{"formula": "Ga4SnSb2Te", "sg": "P-4m2", "xc": "r2SCAN+rVV10", "E_form [eV atom⁻¹]": -0.13}
{"formula": "Y₄BiTe₃ (yttrium bismuth telluride)", "sg": "R3̄m, #166", "xc": "r2SCAN+rVV10", "K_0 [GPa]": 66}
{"formula": "intermetallic ScRh₄Cd₃", "sg": "I4/mmm, #139", "xc": "DFT (r2SCAN)", "shear elastic modulus [GPa]": 56, "modulus of elasticity in tension [GPa]": 149}
{"formula": "cadmium oxyorthosilicate", "sg": "P4/nmm, #129", "case": "point defect V(O)×, O-rich conditions", "xc": "DFT (r2SCAN)", "formation energy E_f [eV]": 2.91}
{"formula": "Ag₄TeSe₂", "sg": "P1, #1", "xc": "r2SCAN+rVV10", "shear elastic modulus [GPa]": 12, "modulus of elasticity in tension [GPa]": 33}
{"formula": "BaTiF6", "sg": "R-3m", "xc": "hybrid DFT (HSE06)", "calculated direct band gap [eV]": 6.95, "calculated E_g^SOC [eV]": 6.82, "density ρ [g/cm^3]": 4.26, "energy above the lowest-energy combination of other phases [meV atom⁻¹]": -97}
{"formula": "Zr₅O₂ (zirconium oxide)", "sg": "C2/c, #15", "xc": "DFT (PBEsol)", "surface energy γ of the lowest-energy face in its most stable termination [J/m2]": 1.93}
{"formula": "CaRh₂Ge₂ (calcium rhodium germanide)", "sg": "I4/mmm, #139", "xc": "DFT (r2SCAN)", "shear elastic modulus [GPa]": 63, "modulus of elasticity in tension [GPa]": 160}